First-principles data

[r2SCAN] orthorhombic PtSi (Pnma), (110) surface, 7.6 Å film: surface energy γ = 1.5 J m-2
[LAK] Pb4Sn2S2TeSe3 (Amm2) (remark: doubtful: the cells may differ in a second way, such as a distortion that only some of them made, so their differences needn't come from the stated change): computed E_gap = 1.1 eV
[PBEsol] Zr2AuAg(110) surface (P4mm), film 4.9 angstroms in thickness: average DOS within approximately ±0.2 eV of the Fermi level = 1.161 states/eV per atom
[HSE06] Mg2Nb2O7(010) surface (C2/m), film 13.1 angstroms in thickness: computed E_gap = 5.3 eV